Simulation summary

Formula; Symmetry; System; Theory; Remark; Result; experiment
orthorhombic In3Ga2P4As; Imm2, no. 44; biaxially strained by -1% in the (001) plane; PBEsol; without LO-TO splitting; highest-frequency Γ mode without LO–TO splitting 350 1/cm; -
chalcopyrite magnesium silicon phosphide; -; -; r2SCAN; -; "crystal density 2.276 g/cm^3; average distance from each atom to its closest neighbor 2.326 Å; unit cell dimension a 5.722 Å; c 10.19 Å; mean distance between the magnesium site and the 4 closest atoms 2.545 Å"; density 2.3 g/cm³ (chalcopyrite, 298 K, X-ray), a = 5.718 Å (chalcopyrite, 298 K)
hexagonal Mg3ZnO4; P-6m2, no. 187; biaxially strained by +1.5% in the (0001) plane; rigid-ion Morse (force field); -; "strain-induced change in total energy 3.909 meV per atom; average in-plane stress (tensile positive) 3.593 GPa"; -
tetragonal Zr2CoRh; P4/mmm, no. 123; -; PBEsol; -; E_form -0.52 eV/atom; -
TlSe-type InGaTe2; I4/mcm, no. 140; -; vdW-DF-cx; -; E_form -0.28 eV/atom; -
ScPd2InGa2; P-3m1; -; PET-OMat-S (machine-learned potential); -; bulk modulus B 89 GPa; -
tetragonal Ta5NbC4; P4/m, no. 83; at p = 3 GPa; PBEsol; -; volume per atom 11.7 Å³ per atom; -
orthorhombic VPd3Au2; Cmmm, no. 65; -; PBEsol+SOC; not the ground state; "D(E) averaged from about 0.2 eV below to about 0.2 eV above E_F 0.969 states/eV per atom; maximum site-projected spin moment 1.445 μB; largest orbital moment magnitude on any atom 0.043 μB"; -
trigonal ZrPtSe2Te2; P3m1, no. 156; [11-20] axis strained by +1.5%, remaining dimensions unchanged; rVV10; -; "D(E) averaged from about 0.2 eV below to about 0.2 eV above E_F 0.234 states/eV per atom; strain-induced change in total energy 1.874 meV per atom; σ (uniaxial, tension positive) 1.530 GPa"; -
tetragonal AgCuGa2; I-4m2, no. 119; -; r2SCAN; doubtful; ρλ figure of merit for c-axis transport 7.664 10⁻¹⁶ Ω m²; -
orthorhombic GeHf3C3Sn; Amm2, no. 38; -; SCAN; doubtful: it includes the strain energy of another functional's geometry; E_form 0.18 eV/atom; -
trigonal PtSi4C4Sn; P3m1, no. 156; biaxially strained by +0.5% in the (11-20) plane; TM; -; "D(E) averaged from about 0.2 eV below to about 0.2 eV above E_F 0.167 states/eV per atom; strain-induced change in total energy 0.751 meV per atom; average in-plane stress (tensile positive) 2.024 GPa"; -
monoclinic SnSiGe4N8; Pm, no. 6; -; HSE06; -; volume per atom 12.6 Å³ per atom; -
trigonal Al2PSb; P3m1, no. 156; +1.5% [11-20] uniaxial strain; revPBE0; -; calculated smallest direct gap 1.534 eV; -
monoclinic InAl3N3P; Pm, no. 6; biaxially strained by -1.5% in the (001) plane; r2SCAN; doubtful: the gap is so narrow that the bands may be crossed or inverted; calculated smallest direct gap 0.139 eV; -
tetragonal NaCa2SbO; P4/mmm, no. 123; -; SOGGA; -; Debye temperature derived from elastic moduli 410.4 K; -